Computed values

| formula | symmetry | theory | remark | net magnetic moment μ [μB/atom] |
|---|---|---|---|---|
| NiCu<sub>3</sub>Zn | Cmmm | r2SCAN meta-GGA | - | 0.00 |
| LiNbTe<sub>2</sub> | P6<sub>3</sub>/mmc | r2SCAN+rVV10 | - | 0.00 |
| Ba<sub>3</sub>ScTe<sub>2</sub>Se<sub>3</sub> | P6<sub>3</sub>/mcm | r2SCAN+rVV10 | - | 0.00 |
| TlBiSb2O8 | C2 | r2SCAN+rVV10 | - | 0.00 |
| LuYCu<sub>4</sub> | Imm2 | r2SCAN meta-GGA | - | 0.00 |
| 6R-TaSe2 | R3m | r2SCAN+rVV10 | - | 0.12 |
| ZrVSb | P4/nmm | r2SCAN+rVV10 | - | 0.00 |
| AgSbP14 | Pnma | r2SCAN meta-GGA | - | 0.00 |
| Cu9Mg7Al9Te25 | P1 | r2SCAN meta-GGA | - | 0.00 |
| Na<sub>4</sub>MoO<sub>5</sub> | P-1 | r2SCAN meta-GGA | - | 0.00 |
| AcRhZn | Pnma | r2SCAN meta-GGA | - | 0.00 |
| Sr<sub>4</sub>N<sub>2</sub>ICl | R-3m | r2SCAN+rVV10 | - | 0.00 |
| Cs<sub>2</sub>PdCd<sub>6</sub> | P-3m1 | r2SCAN meta-GGA | - | 0.00 |
| VRhAs | P-62m | r2SCAN meta-GGA | - | 0.00 |
| Cs<sub>8</sub>Sb<sub>2</sub>O<sub>9</sub> | P-1 | r2SCAN meta-GGA | - | 0.00 |
| TbNiGe<sub>3</sub> | Cmmm | r2SCAN meta-GGA | 4f moments left out | 0.00 |
| Mg<sub>2</sub>Pt<sub>2</sub>BiSb | I-42d | r2SCAN meta-GGA | - | 0.00 |
| TlTcO4Cl2 | Fmm2 | r2SCAN+rVV10 | - | 0.00 |
| Li<sub>2</sub>Ba<sub>2</sub>Ge<sub>3</sub> | Cmcm | DFT (PBE) | - | 0.00 |
| BaHfCo<sub>4</sub>Si<sub>4</sub> | P4/mmm | r2SCAN meta-GGA | - | 0.00 |
| ThHCl | R-3m | r2SCAN+rVV10 | - | 0.00 |
| strontium chromate(VI) | P2<sub>1</sub>/m | r2SCAN+rVV10 | - | 0.00 |
| lithium titanium oxyphosphate | Pna2<sub>1</sub> | r2SCAN meta-GGA | - | 0.00 |
| ThAlGeSi | Cmcm | r2SCAN meta-GGA | - | 0.00 |